First-principles data

Task: estimate the BEEF-vdW result for the (100) surface of EuCuOSe (P4/nmm) (3.9 Å film).
Answer: work function φ 5.39 eV

Task: estimate the HSE06 result for Hf4SbAs2P(11-20) surface (P-6m2, No. 187) (3.8 Å film).
Answer: work function φ 4.56 eV

Task: estimate the PBEsol result for BaPd2Sb2(100) surface (P4/nmm, No. 129) (7.1 Å film).
Answer: work function φ 3.80 eV

Q: What does MS-PBEl give for a film with its surfaces parallel to the (10-10) planes of SrMgGa4 (about 12 Å thick (on the ordered crystal's own axes), with Pb for the outermost Ga)?
A: The work function φ is 3.87 eV.